DFT results

Formula, Space group, Case, Theory, "Share of the lattice thermal conductivity that is tunnelling between modes at 300 K by the Boltzmann equation in HSE06, with one element's mass changed [%]", "Share of the heat-carrying phonons' scattering that is by four-phonon collisions at 300 K by the Boltzmann equation in HSE06, with one element's mass changed [%]", "Free path beyond which half of the heat is carried at 300 K by the Boltzmann equation in HSE06, with one element's mass changed [nm]", "Lattice thermal conductivity along a at 300 K by the Boltzmann equation in HSE06, with one element's mass changed [W/(m K)]", "Lattice thermal conductivity along b at 300 K by the Boltzmann equation in HSE06, with one element's mass changed [W/(m K)]", "Lattice thermal conductivity along c at 300 K by the Boltzmann equation in HSE06, with one element's mass changed [W/(m K)]"
strontium copper oxide (SrCu2O2), No. 141, "temperature: 300, mass of: Sr, mass: 137.3", "Boltzmann equation in the hybrid HSE06, with Sr's mass set to 137.3", 16.66, 19.2, 9.9, 1.91, 1.91, 1.94
silver magnesium oxide (Ag2MgO4), No. 141, "temperature: 300, mass of: Ag, mass: 63.5", "Boltzmann equation in the hybrid HSE06, with Ag's mass set to 63.5", 2.81, 7.9, 55.5, 34.88, 34.88, 5.08
CuPt-ordered Ga0.5Al0.5As, -, "temperature: 300, mass of: As, mass: 121.8", "Boltzmann equation in the hybrid HSE06, with As's mass set to 121.8", 0.13, 11.3, 550.2, 54.16, 54.16, 48.58
La2BeO4, Pnma, "temperature: 300, grain: 20, mass of: La, mass: 88.9", "Boltzmann equation in the hybrid HSE06, with La's mass set to 88.9", 11.00, 7.0, 30.6, 3.20, 6.03, 3.27
tetragonal WCaO4, -, "temperature: 300, mass of: Ca, mass: 87.6", "Boltzmann equation in the hybrid HSE06, with Ca's mass set to 87.6", 14.04, 6.0, 5.5, 2.37, 2.37, 2.33
ordered Mg0.8Zn0.2Se, No. 4, "temperature: 300, grain: 20, mass of: Zn, mass: 24.3", "Boltzmann equation in the hybrid HSE06, with Zn's mass set to 24.3", 2.10, 15.0, 93.9, 14.96, 16.63, 14.60
InZnAsTe, No. 31, "temperature: 300, mass of: In, mass: 65.4", "Boltzmann equation in the hybrid HSE06, with In's mass set to 65.4", 0.67, 11.9, 156.3, 11.89, 10.04, 10.12
TlZnGaO4, R3m, "temperature: 300, grain: 20, mass of: O, mass: 32.0", "Boltzmann equation in the hybrid HSE06, with O's mass set to 32", 3.00, 6.0, 64.1, 11.04, 11.04, 7.09